Task: estimate the MACE-MPA-0 (machine-learned potential) result for Zr2CaPbO6 (space group Cmmm).
Answer: formation energy -2.95 eV per atom

Q: What does GGA-PBEsol give for tetragonal perovskite TiPbO3 (+1.5% uniaxial strain along [110])?
A: The length of lattice vector a is 3.907 Å, the mass per unit volume is 8.029 g/cm3, the avg. NN distance r_NN is 2.008 Å, the distance from titanium to the closest atom in its first coordination shell is 1.783 Å and the d_max from Ti to its first coordination shell is 1.977 Å.
In experiments on unstrained TiPbO3 (perovskite, P4mm), the density is 8.014 g/cm³ (from unit-cell volume). In experiments on unstrained TiPbO3 (tetragonal perovskite, P4mm), a = 3.902, c = 4.156 Å (single crystal, 298 K, neutron diffraction).

Q: What does GGA-PBEsol give for ordered Sn0.2Si0.8C (space group P3m1)?
A: The m_e* is 0.36 m0.

Q: What does PBE+D4 give for GaSb (+0.8% biaxial strain in the (110) plane)?
A: The calculated energy band gap is 0.00 eV.
When unstrained GaSb (sphalerite, F-43m) is measured, the band gap is 0.72 eV (at Γ).